Calculated properties

HSE06 run on baddeleyite-type HfO2, Lu_Hf, charge +1, spin 1, about C1 symmetry, nucleus: Hf with 7 O at 2.05 to 2.19 Å, 3.84 Å from the atom with the most spin (remark: a lower, rearranged state exists; the isotropic part lacks core polarization) finished: smallest-magnitude principal value of the ¹⁷⁷Hf hyperfine tensor = -9.47 MHz, principal component of A(¹⁷⁷Hf) with the second-largest magnitude = -10.2 MHz, largest-magnitude principal value of the ¹⁷⁷Hf hyperfine tensor = -10.9 MHz